Computed values

The reaction Zr(NMe2)4 → Zr(NMe2)3* + NMe2* (Zr(NMe2)4 = tetrakis(dimethylamido)zirconium) on bare Ru(0001) (1.01 nm² cell) was studied in optB88-vdW//r²SCAN+rVV10 (remark: not checked against measurements), where its reaction energy (from the separated reactants to the adsorbed products) equals -3.34 eV.
the CN/NiSi(010) adlayer (Ni/Si-terminated substrate, axes b < a < c) (periodic surface cell of 1.16 square nanometres) was studied in rev-vdW-DF2 (remark: not checked against measurements; the surface itself rearranges; may be far too high, as forms that rebuild the surface were set aside), where its mean formation energy per adsorbate (13.9 per nm², against CH4(g), NH3(g) and H2(g)) equals 2.96 eV.